{"compound": "rhombohedral Zn2AsBr", "space_group": "R3m", "system": "+0.75% uniaxial strain along [11-20]", "method": "HSE", "remark": "doubtful: the step to a band edge, which was taken from another method's bands, may not hold here", "computed E_gap [eV]": 0.00}
{"compound": "B20 cobalt monogermanide", "system": "at 15 GPa", "method": "SevenNet-0 (machine-learned potential)", "min. optical phonon freq. at Γ (imag. as negative) [cm-1]": 120.8}